Calculated properties

At the HSE06 + spin-orbit coupling level, HgAs$_2$ [P$\bar{3}$m1] shows an undoped thermopower at room temperature with ∇T along a of -557 μV/K, an undoped thermopower at 600 K with ∇T along a of -362 μV/K, an undoped thermopower at 900 K with ∇T along a of -302 μV/K, an undoped thermopower at room temperature with ∇T along c of 382 μV/K, an undoped thermopower at 600 K with ∇T along c of 227 μV/K and an undoped thermopower at 900 K with ∇T along c of 162 μV/K.